{"compound": "TiPtCu", "space_group": "I4mm", "method": "DFT-r2SCAN", "ε1 at 633 nm": 8.8, "imaginary part of the relative permittivity at 633 nm": 16}
{"compound": "MgNiCu2", "space_group": "P4/mmm", "method": "DFT-r2SCAN", "ε1 at 633 nm": -6.2, "imaginary part of the relative permittivity at 633 nm": 19}
{"compound": "Pd8Sn2B", "space_group": "Immm", "method": "DFT-r2SCAN", "ε1 at 633 nm": -5.7, "imaginary part of the relative permittivity at 633 nm": 15}
{"compound": "Ni5Ge3", "space_group": "Cmmm", "method": "DFT-r2SCAN", "ε1 at 633 nm": -2.5, "imaginary part of the relative permittivity at 633 nm": 17}
{"compound": "Mg2Ag3Ga3", "space_group": "Pmmm", "method": "DFT-r2SCAN", "ε1 at 633 nm": -19, "imaginary part of the relative permittivity at 633 nm": 18}
{"compound": "Ca4ScGa5", "space_group": "P4/mmm", "method": "DFT-r2SCAN", "ε1 at 633 nm": -6.1, "imaginary part of the relative permittivity at 633 nm": 17}
{"compound": "YMg3Pt2", "space_group": "C2/m", "method": "DFT-r2SCAN", "ε1 at 633 nm": -8.6, "imaginary part of the relative permittivity at 633 nm": 14}
{"compound": "YRhGe3", "space_group": "Pmn2_1", "method": "DFT-r2SCAN", "ε1 at 633 nm": 2.4, "imaginary part of the relative permittivity at 633 nm": 23}
{"compound": "Sr2Au4AlSn3", "space_group": "P-4m2", "method": "DFT-r2SCAN", "ε1 at 633 nm": -2.3, "imaginary part of the relative permittivity at 633 nm": 18}
{"compound": "ScO", "space_group": "P63/m", "method": "DFT-r2SCAN", "ε1 at 633 nm": 1.5, "imaginary part of the relative permittivity at 633 nm": 7.0}
{"compound": "Ta6NbMo2", "space_group": "C2/m", "method": "DFT-r2SCAN", "ε1 at 633 nm": -1.5, "imaginary part of the relative permittivity at 633 nm": 19}
{"compound": "Y3PdGa12", "space_group": "P4/mmm", "method": "DFT-r2SCAN", "ε1 at 633 nm": -14, "imaginary part of the relative permittivity at 633 nm": 31}